{"formula": "M'-yttrium tantalate (010)", "case": "thickness t = 16.6 Å", "xc": "GGA-PBEsol", "remark": "doubtful: it includes the strain energy of another functional's geometry", "specific surface energy [J m⁻²]": 0.8}
{"formula": "δ-tungsten mononitride (11-20)", "case": "thickness t = 5.7 Å", "xc": "GGA-PBE", "remark": "doubtful: it includes the strain energy of another functional's geometry", "specific surface energy [J m⁻²]": 1.7}
{"formula": "trigonal ZrTa2C3 (10-10)", "sg": "P-3m1, #164", "case": "thickness t = 11.1 Å", "xc": "PET-MAD-S 1.6 (machine-learned potential)", "specific surface energy [J m⁻²]": 3.9}
{"formula": "GaBi", "sg": "P4/nmm", "case": "(001) surface, 18.8 Å film", "xc": "MACE-MPA-0 (machine-learned potential)", "specific surface energy [J m⁻²]": 0.1}
{"formula": "β-lutetium pyrosilicate (110)", "case": "thickness t = 10.7 Å", "xc": "GGA-PBE", "specific surface energy [J m⁻²]": 0.9}
{"formula": "tetragonal Mg3SSe2 (100)", "sg": "I-4m2, #119", "case": "thickness t = 6.2 Å", "xc": "GGA-PBEsol", "specific surface energy [J m⁻²]": 0.6}
{"formula": "cubic TiPtSi (110)", "sg": "F-43m, #216", "case": "thickness t = 10.4 Å", "xc": "PET-OMAD-S (machine-learned potential)", "specific surface energy [J m⁻²]": 2.2}
{"formula": "orthorhombic tridymite (SiO2)", "sg": "C2221", "case": "(110) surface, 4.4 Å film", "xc": "MACE-MPA-0 (machine-learned potential)", "specific surface energy [J m⁻²]": 0.6, "experiment": "SiO2 (phase not stated): mean surface energy = 0.287 J/m²"}
{"formula": "tetragonal lanthanum dicarbide (001)", "sg": "I4/mmm, #139", "case": "thickness t = 6.5 Å", "xc": "LDA", "remark": "doubtful: it includes the strain energy of another functional's geometry", "specific surface energy [J m⁻²]": 1.0}
{"formula": "B1 yttrium arsenide (001)", "case": "thickness t = 8.7 Å", "xc": "GGA-PBEsol", "remark": "doubtful: it includes the strain energy of another functional's geometry", "specific surface energy [J m⁻²]": 0.8}
{"formula": "HgCd2S2Se", "sg": "P3m1", "case": "(11-20) surface, 8.4 Å film", "xc": "r2SCAN+D3(BJ)", "remark": "doubtful: it includes the strain energy of another functional's geometry", "specific surface energy [J m⁻²]": 0.5}
{"formula": "monoclinic In3PAs2 (100)", "sg": "C2, #5", "case": "thickness t = 6.3 Å", "xc": "SevenNet-l3i5+D3(BJ) (machine-learned potential)", "specific surface energy [J m⁻²]": 0.7}
{"formula": "α-gallium(III) oxide (0001)", "case": "thickness t = 6.8 Å", "xc": "PET-MAD-S 1.6 (machine-learned potential)", "specific surface energy [J m⁻²]": 1.1}
{"formula": "monoclinic MgZnO2 (010)", "sg": "Cm, #8", "case": "thickness t = 8.3 Å", "xc": "MACE-MPA-0+D3(BJ) (machine-learned potential)", "specific surface energy [J m⁻²]": 1.5}
{"formula": "alpha-GeTe", "sg": "R3m", "case": "(11-20) surface, 6.2 Å film", "xc": "optB88-vdW", "remark": "doubtful: it includes the strain energy of another functional's geometry", "specific surface energy [J m⁻²]": 0.5}
{"formula": "tetragonal SrPdCdGa2 (100)", "sg": "P4/nmm, #129", "case": "thickness t = 4.4 Å", "xc": "GGA-PBE", "remark": "doubtful: it includes the strain energy of another functional's geometry", "specific surface energy [J m⁻²]": 0.8}
{"formula": "orthorhombic RuZnB4 (110)", "sg": "Pmm2, #25", "case": "thickness t = 9.8 Å", "xc": "GGA-PBE", "specific surface energy [J m⁻²]": 0.9}
{"formula": "w-boron nitride (11-20)", "case": "thickness t = 5.1 Å", "xc": "PET-OMat-S (machine-learned potential)", "specific surface energy [J m⁻²]": 2.2}
{"formula": "CoNiSi4", "sg": "P4/mmm", "case": "(101) surface, 6.2 Å film", "xc": "LDA", "specific surface energy [J m⁻²]": 1.6}
{"formula": "orthorhombic GaVS4 (110)", "sg": "Cmcm, #63", "case": "thickness t = 5.6 Å", "xc": "GGA-PBEsol", "specific surface energy [J m⁻²]": 0.8}
{"formula": "rutile hafnia (001)", "case": "thickness t = 8.1 Å", "xc": "LDA", "specific surface energy [J m⁻²]": 2.5}
{"formula": "Sr2OS", "sg": "R-3m", "case": "(11-20) surface, 4.0 Å film", "xc": "GGA-PBE", "specific surface energy [J m⁻²]": 0.5}
{"formula": "β-sodium aluminate (010)", "case": "thickness t = 3.5 Å", "xc": "PET-OMat-S (machine-learned potential)", "specific surface energy [J m⁻²]": 1.4}
{"formula": "rhombohedral CdSnTe2 (11-20)", "sg": "R-3m, #166", "case": "thickness t = 8.9 Å", "xc": "WC", "remark": "doubtful: it includes the strain energy of another functional's geometry", "specific surface energy [J m⁻²]": 0.3}